HSE06 on r2SCAN+rVV10 geometries predicts that ZrO2:Sc (Pca2₁, 12.5% cation-site substitution, 3.12% of O sites vacant for charge balance) (film orientation (001), biaxial strain 0%, one Zr28Sc4O62 SQS, switching path: uniform, via tetragonal) (remark: not checked against measurements) has an activation barrier for ferroelectric switching of 13.7 meV per formula unit.